First-principles data

* Ca3Pt4Al4 in I-43m: DFT (r2SCAN) electronic DOS at the Fermi energy 0.46 per eV per atom
* C7H7ClCuNO in P21/c: r²SCAN+rVV10 C 2p orbital occupancy per atom 2.5, band center ε_2p − E_VBM of occupied C states -6.40 eV, O 2p orbital occupancy per atom 4.6, band center ε_2p − E_VBM of occupied O states -5.08 eV, Cl 3p orbital occupancy per atom 5.6, band center ε_3p − E_VBM of occupied Cl states -4.31 eV
* NbPt5Al4 in Pmmm: DFT (r2SCAN) unscreened free-carrier plasma energy ħω_p 6.04 eV, lowest bare plasma energy over all polarisations 5.12 eV, ħω of the lowest plasmon 20.47 eV, quasi-static Q_LSPR (−ε1/ε2) at 633 nm 0.76, solar energy absorption of an opaque layer 35 %, visible transmittance T_vis at a film thickness of 10 nm 35 %
* MgMn4Sn6 in I-42m: DFT (r2SCAN) average Bader volume of Mg 9.4 Å^3, average Bader volume of Mn 14.5 Å^3, average Bader volume of Sn 27.9 Å^3